First-principles data

r2SCAN meta-GGA run on RbSb₂TlZn₂ (No. 164), neutral Tl-on-Rb antisite defect, 24-atom supercell finished: mean radial displacement of the defect's first coordination shell (positive outward) = -0.032 Å, largest displacement of a host atom = 0.048 Å
r2SCAN meta-GGA run on N₄TaTi₄ (No. 87), neutral N vacancy, 36-atom supercell finished: mean radial displacement of the defect's first coordination shell (positive outward) = 0.044 Å, largest displacement of a host atom = 0.103 Å
r2SCAN meta-GGA run on Co4Ni3Ag (P-4m2), neutral Ni vacancy (next to 4 Ag, 4 Co and 4 Ni), 32-atom cell finished: mean radial displacement of the defect's first coordination shell (positive outward) = -0.010 Å, largest displacement of a host atom = 0.122 Å
r2SCAN meta-GGA run on Fe₂Hf₃Ni (No. 123), neutral Ni-on-Fe antisite defect, 24-atom supercell finished: mean radial displacement of the defect's first coordination shell (positive outward) = 0.004 Å, largest displacement of a host atom = 0.117 Å
r2SCAN meta-GGA run on Cd₇S₈Zn (No. 44), neutral Cd vacancy (site 2 of 4), 32-atom supercell finished: mean radial displacement of the defect's first coordination shell (positive outward) = 0.211 Å, largest displacement of a host atom = 0.405 Å
DFT (PBEsol) run on Gd₂Ge₂O₇ (No. 1), neutral Gd vacancy (site 1 of 4), 44-atom supercell finished: mean radial displacement of the defect's first coordination shell (positive outward) = 0.157 Å, largest displacement of a host atom = 0.574 Å
r2SCAN meta-GGA run on Ta5Ti3C8 (C2/m), neutral C vacancy (site 3 of 3), 32-atom cell finished: mean radial displacement of the defect's first coordination shell (positive outward) = 0.100 Å, largest displacement of a host atom = 0.142 Å
r2SCAN meta-GGA run on Al₁₀CuMo₄Ni (No. 47), neutral Al vacancy (next to 8 Al and 4 Mo), 32-atom supercell finished: mean radial displacement of the defect's first coordination shell (positive outward) = -0.034 Å, largest displacement of a host atom = 0.118 Å
r2SCAN+D3(BJ) run on Se (No. 19), neutral single vacancy (site 2 of 4), 32-atom supercell finished: mean radial displacement of the defect's first coordination shell (positive outward) = -0.738 Å, largest displacement of a host atom = 1.151 Å
DFT (PBEsol) run on AgCoCu₃ (No. 160), neutral Cu vacancy (next to 3 Ag and 9 Cu), 35-atom supercell finished: mean radial displacement of the defect's first coordination shell (positive outward) = -0.019 Å, largest displacement of a host atom = 0.077 Å
r2SCAN meta-GGA run on Al₃As₄In₄Sb₃ (No. 44), neutral Sb-on-As antisite defect (site 1 of 4), 28-atom supercell finished: mean radial displacement of the defect's first coordination shell (positive outward) = 0.132 Å, largest displacement of a host atom = 0.153 Å
r2SCAN meta-GGA run on NiSiSr (No. 129), neutral Sr vacancy, 24-atom supercell finished: mean radial displacement of the defect's first coordination shell (positive outward) = -0.005 Å, largest displacement of a host atom = 0.030 Å
DFT (PBEsol) run on CuFePd₂ (No. 123), neutral Pd vacancy, 32-atom supercell finished: mean radial displacement of the defect's first coordination shell (positive outward) = -0.047 Å, largest displacement of a host atom = 0.063 Å
r2SCAN meta-GGA run on InAl2BP4 (Cm), neutral Al-on-B antisite, 32-atom cell finished: mean radial displacement of the defect's first coordination shell (positive outward) = 0.233 Å, largest displacement of a host atom = 0.285 Å
r2SCAN meta-GGA run on Mo₂NbV (No. 225), neutral Nb vacancy, 32-atom supercell finished: mean radial displacement of the defect's first coordination shell (positive outward) = -0.104 Å, largest displacement of a host atom = 0.104 Å
r2SCAN meta-GGA run on SrAuBi (P63/mmc), neutral Sr vacancy, 24-atom cell finished: mean radial displacement of the defect's first coordination shell (positive outward) = -0.009 Å, largest displacement of a host atom = 0.254 Å
r2SCAN meta-GGA run on CoSi₄ (No. 152), neutral Co vacancy, 30-atom supercell finished: mean radial displacement of the defect's first coordination shell (positive outward) = -0.058 Å, largest displacement of a host atom = 0.465 Å
HSE06 hybrid DFT run on AgK₂S₄V (No. 15), neutral K-on-Ag antisite defect, 32-atom supercell finished: mean radial displacement of the defect's first coordination shell (positive outward) = 0.039 Å, largest displacement of a host atom = 0.675 Å
HSE06 hybrid DFT run on AlNaSe₂ (No. 122), neutral Se vacancy, 32-atom supercell finished: mean radial displacement of the defect's first coordination shell (positive outward) = -0.529 Å, largest displacement of a host atom = 0.791 Å
r2SCAN meta-GGA run on Zr2WTi2C5 (R3m), neutral W vacancy, 40-atom cell finished: mean radial displacement of the defect's first coordination shell (positive outward) = 0.069 Å, largest displacement of a host atom = 0.084 Å
r2SCAN meta-GGA run on Sc4In2AlN7 (Cm), neutral Sc vacancy (site 1 of 4), 42-atom cell finished: mean radial displacement of the defect's first coordination shell (positive outward) = 0.143 Å, largest displacement of a host atom = 0.215 Å
DFT (PBEsol) run on GaIn₆ (No. 12), neutral In-on-Ga antisite defect, 28-atom supercell finished: mean radial displacement of the defect's first coordination shell (positive outward) = 0.050 Å, largest displacement of a host atom = 0.089 Å
r2SCAN+rVV10 run on Sn2Sb2Te5 (P-3m1), neutral Te vacancy (next to 3 Sb), 36-atom cell finished: mean radial displacement of the defect's first coordination shell (positive outward) = -0.135 Å, largest displacement of a host atom = 0.135 Å
r2SCAN meta-GGA run on GaSSe (No. 1), neutral Se vacancy (2-fold site), 36-atom supercell finished: mean radial displacement of the defect's first coordination shell (positive outward) = -0.485 Å, largest displacement of a host atom = 0.868 Å